[rev-vdW-DF2] CH3CNC(CH2)CH2 adsorbed on Al/Cu-terminated θ-CuAl2 (101) slab: net QTAIM charge on the adsorbate = -1.71 e, ΔΦ upon adsorption (1 adsorbate per 1.41 nm²) = -0.53 eV, highest-frequency harmonic mode of the adsorbate = 3148 1/cm
[rev-vdW-DF2] CH3C(C)CH3 adsorbed on Al-terminated D023-ZrAl3(110): net QTAIM charge on the adsorbate = -1.54 e, ΔΦ upon adsorption (1 adsorbate per 1.47 nm²) = -0.26 eV, highest-frequency harmonic mode of the adsorbate = 2989 1/cm
[rev-vdW-DF2] MoCl4 on Si-terminated tetragonal MoSi2(112) with 7.3 preadsorbed H atoms per nm², simulation cell of 1.24 nm² in the surface plane: net QTAIM charge on the adsorbate = -1.13 e, adsorption-induced work function change = 0.41 eV, highest-frequency harmonic mode of the adsorbate = 375 1/cm
[rev-vdW-DF2] Co/Si-terminated CoSi2(110) with adsorbed SiClCH2CHCH2 (remark: the surface itself rearranges): net QTAIM charge on the adsorbate = -0.99 e, ΔΦ upon adsorption (1 adsorbate per 1.21 nm²) = -0.20 eV, highest-frequency harmonic mode of the adsorbate = 2973 1/cm
[r2SCAN+rVV10] H2O2 adsorbed on amorphous HfO2 with 6.7 F per nm², adsorbed as the whole molecule, 0.84 per square nanometre (remark: one small patch, and a learned potential made the glass; the surface is metastable, as it has a lower form; a bond of the surface opens): net atoms-in-molecules (Bader) charge on the adsorbate = 0.04 e, adsorption-induced vacuum level shift = -0.43 eV
[rev-vdW-DF2] atomic O adsorbed on Ru(0001) precovered with 5.9 Cl per nm², 1.02 nm² cell: net QTAIM charge on the adsorbate = -0.84 e, adsorption-induced work function change = 0.14 eV, highest-frequency harmonic mode of the adsorbate = 489 1/cm
[rev-vdW-DF2] Ni(dmap) adsorbed on Ni/Si-terminated NiSi(111) precovered with 10.4 O per nm², 1.16 nm² cell, dmap: 1-dimethylamino-2-propoxide (remark: the surface itself rearranges; the layer rearranges into a lower form than its reference; the layer has a lower arrangement that the search missed; the search may have missed a lower arrangement of the layer; may include a further rebuilding of the surface): net QTAIM charge on the adsorbate = -0.85 e, adsorption-induced work function change = -1.48 eV, highest-frequency harmonic mode of the adsorbate = 3072 1/cm